clean ruthenium (0001) surface, 1,2-ethanedithiol adsorbed, 1.01 nm² cell
functional: rev-vdW-DF2//r2SCAN+rVV10
remark: this method missed its lab check on desorption
molecular adsorption energy (negative if bound): -2.58 eV

Si (Fd-3m), Sn on Si's site at the coherent twin boundary on (111), charge 0
functional: r2SCAN (VASP)
ΔV_rel at a site remote from the fault plane: 11.6 Å³

gaseous RhClBr2⁻, quartet, anion of: dibromochlororhodium
functional: ωB97X-D3(BJ)
remark: a ground state's spin is unsure
Rh–Cl interatomic distance: 2.335 Å
r(Rh-Br) (center to ligand): 2.468 Å
angle between two Rh–Br bonds: 119 degrees
∠Br–Rh–Cl: 120 degrees

a-In-Zn-O (cation ratio In:Zn = 1:3), O atom (bonded to 1 In and 3 Zn; 3.54 Å from the defect) at an O vacancy (charge 0; the missing O was bonded to 2 In and 2 Zn; nearest metals Zn at 1.6 Å, In at 2.0 Å, Zn at 2.2 Å, In at 2.6 Å and Zn at 2.7 Å)
functional: LAK on r2SCAN geometries
remark: such values missed their lab check; a learned potential made the glass; it may ionize in a larger cell
C_Q (e²qQ/h) of ¹⁷O: -2.17 MHz

adatom of Ti on the Se face of free-standing Janus 2H-WSSe monolayer
functional: r2SCAN+rVV10
remark: the same atoms are lower as another defect; not checked against measurements
binding energy of the free neutral atom to the sheet (positive if bound): 1.47 eV

protonolysis reaction Ga(C₂H₅)₃(g) + HCl(g) → Ga(C₂H₅)₂Cl(g) + C₂H₆(g)
functional: r2SCAN-D4//ωB97X-D3(BJ)
enthalpy of reaction at 298 K: -165.1 kJ/mol

van der Waals stack of 5 WSe₂ sheets in the order AbA, BcB, AbA, CaC, AbA, sites lettered from the bottom, anions in capitals
functional: HSE06 on r2SCAN+rVV10 geometries
remark: not checked against measurements
atom-averaged electrostatic potential of layer 2 minus that of layer 1 (counting from the bottom): -36.0 mV
atom-averaged electrostatic potential of layer 3 minus that of layer 2 (counting from the bottom): 45.0 mV
atom-averaged electrostatic potential of layer 4 minus that of layer 3 (counting from the bottom): 44.9 mV
atom-averaged electrostatic potential of layer 5 minus that of layer 4 (counting from the bottom): -51.3 mV

dissociative electron ionisation of an isolated SFBr molecule into SF⁺, atomic bromine and 2 outgoing electrons
functional: PBE0-D3(BJ)//ωB97X-D3(BJ)
remark: not checked against measurements
reaction threshold energy from thermochemistry at 0 K: 12.45 eV

gaseous AsBr3, name: arsenic tribromide
functional: ωB97M-V//ωB97X-D3(BJ)
As 4p contribution to the orbital occupied by the extra electron at the optimized anion geometry: 68 %
Br 4p contribution to the orbital occupied by the extra electron at the optimized anion geometry: 30 %
root-mean-square radius of the excess electron's orbital at the optimized anion geometry: 2.0 Å

amorphous InGaZnO4, O atom (bonded to 2 Ga and 2 Zn at 1.87 to 2.06 Å), defect-free, quenched sample 8
functional: r²SCAN
remark: such values missed their lab check; a learned potential made the glass; the sign means little, as η is near 1
C_Q (e²qQ/h) of ¹⁷O: -2.60 MHz
quadrupolar asymmetry: 0.98

wurtzite GaN (No. 186), Si_N center, charge 0, spin 1/2, about C1 symmetry, nucleus: Ga with 4 N at 1.92 to 1.95 Å, 5.0 Å from the atom with the most spin
functional: HSE06
remark: the isotropic part lacks core polarization
⁶⁹Ga A-tensor eigenvalue of least magnitude: 13.2 MHz
⁶⁹Ga principal hyperfine coupling constant (second largest in magnitude): 14.2 MHz
largest-magnitude principal value of the ⁶⁹Ga hyperfine tensor: 23.2 MHz

amorphous Ga2O3, Ga atom (bonded to 5 O; 3.34 Å from the defect) at an O vacancy holding one H (charge +1; as H on metal; the missing O was bonded to 3 Ga; nearest metals Ga at 1.7 Å, Ga at 1.9 Å, Ga at 2.1 Å, Ga at 3.3 Å and Ga at 3.4 Å)
functional: LAK on r2SCAN geometries
remark: such values missed their lab check; a learned potential made the glass
⁷¹Ga quadrupolar coupling constant C_Q: 13.4 MHz